Simulation summary

Crystal, Symmetry, System, Functional, Remark, Electron band mass [m0]
trigonal Mo4Se5Te3, "P3m1, no. 156", -, optB86b-vdW, doubtful: the gap is so narrow that the bands may be inverted, 0.56
Sc3InAlN5, Cm, +1.2% biaxial strain in the (100) plane, DFT-r2SCAN, -, 0.48
tetragonal MgLaInO4, "I4mm, no. 107", -, DFT-PBEsol, -, 0.27
SnMgSeTe, P3m1, on the lattice of PbMgSeTe, RPBE, -, 0.42
monoclinic In2Ga3Al3N8, "Pm, no. 6", -, DFT-PBEsol, -, 0.18
hexagonal NaSr2AsI2, "P-6m2, no. 187", -, rSCAN, -, 0.25
Tl3SbTe3, R3m, -, rSCAN, doubtful, 0.21
rhombohedral CuBiCl4, "R-3m, no. 166", -, MS2, -, 0.91
orthorhombic SnPbZrTiO6, "Imm2, no. 44", +1.2% biaxial strain in the (001) plane, DFT-PBEsol, doubtful, 0.90
trigonal InGa3Se2S2, "P3m1, no. 156", +2% biaxial strain in the (0001) plane, PBE+D3(BJ), -, 0.11
orthorhombic Pb2BiNbO6, "Amm2, no. 38", -, RPBE, doubtful: it relaxed to a cell whose proportions differ from the given one's by over 8%, 0.52
moly disulfide (MoS2), -, 2D sheet, RPBE, -, 0.46
tetragonal Pb2HfSnO6, "P4/mmm, no. 123", -, DFT-PBE, -, 0.27
trigonal ScInAl2O6, "P-3m1, no. 164", -, DFT (LDA), -, 0.45
zinc-blende germanium carbide, "F-43m, no. 216", -, DFT-PBEsol, -, 0.32
monoclinic yttrium orthoniobate (YNbO4), "P21, no. 4", -2% biaxial strain in the (001) plane, rev-vdW-DF2, -, 1.67